Computed values

formula  symmetry  system  method  remark  result
LaScAl₂  P4/mmm, #123  Al-site Zn, 5% Zn doping  LDA  -  density of states within about 0.4 eV of the Fermi energy 0.630 states/eV per atom
NiHg₄  Im-3m, #229  neutral N in an interstitial position, cell size N_atoms = 25  LDA  -  density of states within about 0.4 eV of the Fermi energy 0.348 states/eV per atom
BaPt₃Ni₂  P6/mmm, #191  neutral Ba vacancy, cell size N_atoms = 36  PBEsol  -  density of states within about 0.4 eV of the Fermi energy 1.205 states/eV per atom
Pt₃Ge₂  Cmcm, #63  Ge-site Ta (7-fold site), 1-in-12 replacement  HSE06  -  density of states within about 0.4 eV of the Fermi energy 0.288 states/eV per atom
Mg₂WPd₉  P4/mmm, #123  Mg-site Hg, 1-in-8 replacement  HISS  -  density of states within about 0.4 eV of the Fermi energy 0.327 states/eV per atom
Hf4Ir3Zn  I4/mmm  neutral B interstitial, 32-atom cell  MGGAC  -  density of states within about 0.4 eV of the Fermi energy 0.507 states/eV per atom
LaYMn4Si4  P4/mmm  Zn substituting for Mn, 1 in 12  HSEsol  -  density of states within about 0.4 eV of the Fermi energy 0.286 states/eV per atom; spin polarisation near the Fermi level -35.52 %; total magnetic moment per cell 43.44 μB; largest atomic spin magnetic moment 4.073 μB
TaW₄MoN₆  P-6m2, #187  neutral C in an interstitial position, cell size N_atoms = 48  rMS-RPBEl  -  density of states within about 0.4 eV of the Fermi energy 0.384 states/eV per atom
Ca₆VO₈  I4/mmm, #139  neutral interstitial Ca, cell size N_atoms = 30  WC  doubtful: the average over energy may be far from the value at the Fermi level itself, and can even change the other way  density of states within about 0.4 eV of the Fermi energy 0.186 states/eV per atom
CrPd₁₄Te  P4/mmm, #123  neutral Pd vacancy (site 2 of 5), cell size N_atoms = 32  rMS-RPBEl  -  density of states within about 0.4 eV of the Fermi energy 1.215 states/eV per atom; spin polarisation near the Fermi level 18.37 %; largest atomic spin magnetic moment 3.376 μB
V3B2  P4/mbm  -  OFR2  -  density of states within about 0.4 eV of the Fermi energy 0.390 states/eV per atom
TaNb4VN6  R3  neutral Ta vacancy, 48-atom cell  r2SCAN+SOC  -  density of states within about 0.4 eV of the Fermi energy 0.274 states/eV per atom
MoPdSe₄  P2₁/c, #14  -  PBEsol  -  density of states within about 0.4 eV of the Fermi energy 0.569 states/eV per atom
NbMo2CrC2  P3m1  Ta substituting for Nb, 1 in 4  r2SCAN+SOC  doubtful: the average over energy may be far from the value at the Fermi level itself, and can even change the other way  density of states within about 0.4 eV of the Fermi energy 0.553 states/eV per atom
PtAg3  Pm-3m  Pd substituting for Pt, 1 in 8  PBEsol  -  density of states within about 0.4 eV of the Fermi energy 0.352 states/eV per atom
Ca₂Zn₃GaGe₄  P-4m2, #115  -  PBEsol  -  density of states within about 0.4 eV of the Fermi energy 0.237 states/eV per atom